[r2SCAN] Ta4CoBe intermetallic (space group P4/mcc): incompressibility = 212 GPa
[r2SCAN] Cd31MoO16Te16 (space group C2): incompressibility = 63 GPa
[r2SCAN] hafnium titanium nitride (Hf2TiN2) (space group C2/m): incompressibility = 218 GPa
[r2SCAN+rVV10] LaZn5 intermetallic (space group P6/mmm): incompressibility = 85 GPa
[r2SCAN] zirconium palladium phosphide (ZrPd2P2) (space group P-3m1): incompressibility = 155 GPa
[r2SCAN] lanthanum cobalt phosphide (LaCo5P3) (space group Cmcm): incompressibility = 174 GPa
[r2SCAN] strontium titanium oxide (Sr3Ti2O6) (space group I4/mmm): incompressibility = 127 GPa
[r2SCAN] Ti3NbAl2C2 (space group P3m1): incompressibility = 158 GPa